Calculated properties

Compound & Symmetry & System & Functional & Remark & Result \\
\hline
AlMe3 adsorbed on amorphous InGaZnO4 with 6.9 OH per nm² & - & coverage 0.86 per nm², reacted: split into AlC2H6 (on O) and CH3 (on Ga), 1 Al-C bond opened & r²SCAN+rVV10 & not checked against measurements; one small patch, and a learned potential made the glass; counts from the monomer, though the vapour can be largely dimers; the surface is metastable, as it has a lower form; other products may be lower & reactive chemisorption energy, gas-phase reference (negative = exothermic) -2.96 eV \\
Ti2N & No. 136 & vacancy-mediated migration of Li, occupying the Ti lattice site, associated with a missing Ti atom & r2SCAN meta-GGA & not checked against measurements; activation energies built on it missed their lab check & migration barrier in all three dimensions 2.34 eV; highest transition-state energy among the impurity hops, referenced to the ground-state impurity–vacancy complex 1.00 eV \\